Computed values

PBE0-D3(BJ)//ωB97X-D3(BJ) gives the product-side complex on the gas-phase silylation pathway from IrCl3 + SiHCl3 to Ir(SiCl3)Cl2 + HCl (spin multiplicity 3) (remark: not checked against measurements; strong spin-orbit coupling is left out) a ΔH(298 K) relative to separated reactants of -114.5 kJ mol⁻¹.
PBE0-D3(BJ)//ωB97X-D3(BJ) gives the product adduct in the gas-phase ligand-exchange reaction of Hf(CH$_3$)Cl$_3$ with Al(CH$_3$)$_3$ to give Hf(CH$_3$)$_2$Cl$_2$ and Al(CH$_3$)$_2$Cl (singlet state) (remark: not checked against measurements) a ΔH(298 K) relative to separated reactants of -67.7 kJ mol⁻¹.
ωB97M-V//ωB97X-D3(BJ) gives an intermediate species in the vapor-phase ligand exchange of RuCl4 with AlI3 producing RuCl3I and AlClI2 (spin multiplicity 1, containing both the breaking and the forming bonds) (remark: not checked against measurements; a ground state's spin is unsure; spin-contaminated) a ΔH(298 K) relative to separated reactants of -97.9 kJ mol⁻¹.
PW6B95-D3(BJ)//ωB97X-D3(BJ) predicts that the product adduct in the gas-phase ligand-exchange reaction of HfCl$_4$ with Ga(CH$_3$)$_3$ to give Hf(CH$_3$)Cl$_3$ and Ga(CH$_3$)$_2$Cl (singlet state) (remark: not checked against measurements) has a ΔH(298 K) relative to separated reactants of -48.8 kJ mol⁻¹.
r2SCAN-D4//ωB97X-D3(BJ) gives the reactant complex of the gas-phase ligand exchange SiH3N(CH3)2 + In(CH3)3 → SiH2(CH3)(N(CH3)2) + InH(CH3)2 (singlet state) (remark: not checked against measurements) a ΔH(298 K) relative to separated reactants of -59.2 kJ mol⁻¹.
ωB97M-V//ωB97X-D3(BJ) predicts that the reactant adduct of the vapor-phase abstraction step W(CH$_3$)$_6$ + Cl → W(CH$_2$)(CH$_3$)$_5$ + HCl (doublet state) (remark: not checked against measurements) has a ΔH(298 K) relative to separated reactants of -31.0 kJ mol⁻¹.
PW6B95-D3(BJ)//ωB97X-D3(BJ) gives the post-reaction complex of the gas-phase protolysis ScCl$_3$ + HBr → ScBrCl$_2$ + HCl (singlet state) (remark: not checked against measurements) a ΔH(298 K) relative to separated reactants of -57.5 kJ mol⁻¹.
ωB97M-V//ωB97X-D3(BJ) predicts that the product complex of the gas-phase ligand exchange Ta((CH3)3CN)(N(CH3)2)3 + SiH(CH3)3 → TaH((CH3)3CN)(N(CH3)2)2 + Si(CH3)3(N(CH3)2) (singlet state) (remark: not checked against measurements) has a ΔH(298 K) relative to separated reactants of -12.2 kJ mol⁻¹.
PBE0-D3(BJ)//ωB97X-D3(BJ) predicts that the product complex of the gas-phase protolysis Rh(acac)(cod) + HN(CH3)2 → Rh(N(CH3)2)(cod) + Hacac (singlet; Hacac: acetylacetone (enol), acac: acetylacetonate, cod: 1,5-cyclooctadiene) (remark: not checked against measurements) has a ΔH(298 K) relative to separated reactants of 89.2 kJ mol⁻¹.
ωB97M-V//ωB97X-D3(BJ) predicts that the product adduct in the gas-phase ligand-exchange reaction of CoCl$_2$ with AlI$_3$ to give CoClI and AlClI$_2$ (quartet state) (remark: not checked against measurements) has a ΔH(298 K) relative to separated reactants of -177.0 kJ mol⁻¹.
PW6B95-D3(BJ)//ωB97X-D3(BJ) (ωB97X-V for some structures) predicts that the reactant complex of the gas-phase ligand exchange MoO2(acac)2 + AlCl3 → MoO2(acac)Cl + Al(acac)Cl2 (singlet; acac: acetylacetonate) (remark: not checked against measurements) has a ΔH(298 K) relative to separated reactants of -181.0 kJ mol⁻¹.
PBE0-D3(BJ)//ωB97X-D3(BJ) predicts that the product complex of the gas-phase protolysis Ru(CH3)Cp(CO)2 + HCl → Ru(CH3)Cl(CO)2 + CpH (singlet state) (remark: not checked against measurements) has a ΔH(298 K) relative to separated reactants of 36.3 kJ mol⁻¹.
PW6B95-D3(BJ)//ωB97X-D3(BJ) gives the reactant complex of the gas-phase ligand exchange RuCl2(CO)3 + SiH3N(CH3)2 → Ru(N(CH3)2)Cl(CO)3 + SiH3Cl (singlet) (remark: not checked against measurements) a ΔH(298 K) relative to separated reactants of -129.5 kJ mol⁻¹.